First-principles data

harmonic transition-state theory on optB88-vdW//rev-vdW-DF2 gives the surface reaction SiF2CH3* → SiFCH3* + F* on the Si-terminated IrSi(011) surface (axes b < a < c) (remark: the same calculation in rev-vdW-DF2 missed its lab check on barriers) a log10 k_fwd (s⁻¹) at 200 °C of 11.7, a log10 k_fwd (s⁻¹) at 300 °C of 11.8, a log10 k_fwd (s⁻¹) at 400 °C of 11.9 and a log10 of the reverse rate constant in s⁻¹ at 300 °C, per site at unit coverages of 7.1.
harmonic transition-state theory on rev-vdW-DF2 gives Al(CH3CH(CH2)CH3)2(Cp)* → Al(CH3CH(CH2)CH3)2* + (Cp)* on the Al/Ni-terminated NiAl(110) surface (remark: this method missed its lab check on barriers; no saddle, as the path falls straight to the products) a log10 k_fwd (s⁻¹) at 200 °C of 12.5, a log10 k_fwd (s⁻¹) at 300 °C of 12.4, a log10 k_fwd (s⁻¹) at 400 °C of 12.3, a log10 of the reverse rate constant in s⁻¹ at 300 °C, per site at unit coverages of 6.1 and a common logarithm of the reaction probability per molecule striking the surface from the gas at 300 °C of 0.0.